r2SCAN+rVV10 predicts that La2Sc2Bi2P (I4/mmm) has a principal EFG component Vzz at the P site of 2.32 ×10²¹ V/m² and a P quadrupolar asymmetry parameter ηQ of 0.00.
r2SCAN+rVV10 gives AuY4PTe2 (P2/m) a principal EFG component Vzz at the P site of 0.60 ×10²¹ V/m² and a P quadrupolar asymmetry parameter ηQ of 0.61.
r2SCAN+U predicts that A-site-ordered perovskite Fe4Cu3SmO12 has a principal EFG component Vzz at the Sm site of 0.00 ×10²¹ V/m², a principal EFG component Vzz at the Cu site of -13.2 ×10²¹ V/m², a Cu quadrupolar asymmetry parameter ηQ of 0.28, a magnitude of the Cu quadrupole coupling constant of 70.4 MHz, a highest-frequency Cu NQR line of 35.6 MHz and a principal EFG component Vzz at the Fe site of -0.70 ×10²¹ V/m².
DFT (r2SCAN) gives MgCu4Al3 (P4/mmm) a principal EFG component Vzz at the Mg site of -0.09 ×10²¹ V/m², a Mg quadrupolar asymmetry parameter ηQ of 0.00, a magnitude of the Mg quadrupole coupling constant of 0.426 MHz, a highest-frequency Mg NQR line of 0.128 MHz, a principal EFG component Vzz at the Cu site of -0.43 ×10²¹ V/m² and a Cu quadrupolar asymmetry parameter ηQ of 0.21.
DFT (r2SCAN) predicts that AuPt2B (R-3m) has a principal EFG component Vzz at the B site of 0.57 ×10²¹ V/m², a B quadrupolar asymmetry parameter ηQ of 0.00, a magnitude of the B quadrupole coupling constant of 0.562 MHz and a highest-frequency B NQR line of 0.281 MHz.
r2SCAN+rVV10 predicts that RbZnSnCl5 (C2/c) has a principal EFG component Vzz at the Rb site of 4.27 ×10²¹ V/m², a Rb quadrupolar asymmetry parameter ηQ of 0.48, a magnitude of the Rb quadrupole coupling constant of 13.8 MHz, a highest-frequency Rb NQR line of 7.15 MHz, a principal EFG component Vzz at the Zn site of -1.40 ×10²¹ V/m² and a Zn quadrupolar asymmetry parameter ηQ of 0.77.
DFT (r2SCAN) gives RhTiZr (Imma) a principal EFG component Vzz at the Zr site of 4.87 ×10²¹ V/m², a Zr quadrupolar asymmetry parameter ηQ of 0.21, a magnitude of the Zr quadrupole coupling constant of 20.7 MHz, a highest-frequency Zr NQR line of 6.16 MHz, a principal EFG component Vzz at the Ti site of 2.38 ×10²¹ V/m² and a Ti quadrupolar asymmetry parameter ηQ of 0.51.
DFT (r2SCAN) predicts that Ga3Ta5B (P63/mcm) has a principal EFG component Vzz at the Ga site of -7.49 ×10²¹ V/m², a Ga quadrupolar asymmetry parameter ηQ of 0.72, a magnitude of the Ga quadrupole coupling constant of 30.9 MHz, a highest-frequency Ga NQR line of 16.7 MHz, a principal EFG component Vzz at the B site of 0.58 ×10²¹ V/m² and a B quadrupolar asymmetry parameter ηQ of 0.00.